{"compound": "Ca4EuO(BO3)3", "space_group": "Cm", "method": "r²SCAN", "formation energy [eV per atom]": -3.1}
{"compound": "I1 Na1 Ni1 O6", "space_group": "P312", "method": "r²SCAN", "formation energy [eV per atom]": -0.8}
{"compound": "Ca3 Ni2 O7", "space_group": "Cmc2₁", "method": "r2SCAN+U", "formation energy [eV per atom]": -2.0}
{"compound": "T′-Pr₂CuO₄", "space_group": "I4/mmm", "method": "r²SCAN", "formation energy [eV per atom]": -2.8}
{"compound": "Ba2AlRuO6", "space_group": "Fm-3m", "method": "r²SCAN", "formation energy [eV per atom]": -2.5}
{"compound": "Ge3 La6 S14", "space_group": "P3", "method": "r²SCAN", "formation energy [eV per atom]": -1.8}
{"compound": "Co1 F6 Ti1", "space_group": "R3̄", "method": "r2SCAN+U", "formation energy [eV per atom]": -3.2}
{"compound": "Br4 Ge1 Sr1", "space_group": "C2", "method": "r2SCAN+rVV10", "formation energy [eV per atom]": -1.5}
{"compound": "Zn2VN3", "space_group": "Cmc21", "method": "r²SCAN", "formation energy [eV per atom]": -0.6}
{"compound": "spinel Lu₂MgSe₄", "method": "r2SCAN+rVV10", "formation energy [eV per atom]": -1.9}
{"compound": "Mg1 Nd2 O6 Sn1", "space_group": "P2₁/c", "method": "r²SCAN", "formation energy [eV per atom]": -3.0}
{"compound": "B1 Ba3 O3 Sb1", "space_group": "P6₃/mmc", "method": "r2SCAN+rVV10", "formation energy [eV per atom]": -2.6}
{"compound": "C2 O12 P2 Sn4", "space_group": "P2₁/c", "method": "r²SCAN", "formation energy [eV per atom]": -1.7}
{"compound": "Ba1 O5 Zr2", "space_group": "C2/m", "method": "r²SCAN", "formation energy [eV per atom]": -3.6}
{"compound": "As1 Bi1 Se3", "space_group": "P2₁/m", "method": "r2SCAN+rVV10", "formation energy [eV per atom]": -0.2}
{"compound": "Al1 Ca2 O6 W1", "space_group": "P2₁/c", "method": "r2SCAN+U", "formation energy [eV per atom]": -3.0}
{"compound": "ilmenite-type LiAsO3", "space_group": "R-3", "method": "r²SCAN", "formation energy [eV per atom]": -1.7}
{"compound": "Dy2V2O7", "space_group": "Fd-3m", "method": "r2SCAN+U", "formation energy [eV per atom]": -3.2}
{"compound": "δ-Al(OH)₃", "method": "r²SCAN", "formation energy [eV per atom]": -1.9, "experimental value": "Al2O3(H2O)3 (gibbsite, P21/c): formation enthalpy -2562.7 kJ/mol, or -1.8972 eV/atom (298 K)"}
{"compound": "K2LiVO4", "space_group": "C2/m", "method": "r²SCAN", "formation energy [eV per atom]": -2.4}
{"compound": "Ba1 Cu1 P1", "space_group": "P6̄m2", "method": "r²SCAN", "formation energy [eV per atom]": -0.9}
{"compound": "CuHg2BSe4", "space_group": "I-4", "method": "r²SCAN", "formation energy [eV per atom]": -0.2}
{"compound": "Hg3 S2 Se1", "space_group": "Cmc2₁", "method": "r2SCAN+rVV10", "formation energy [eV per atom]": -0.2}
{"compound": "CeScS3", "space_group": "Pnma", "method": "r²SCAN", "formation energy [eV per atom]": -2.3}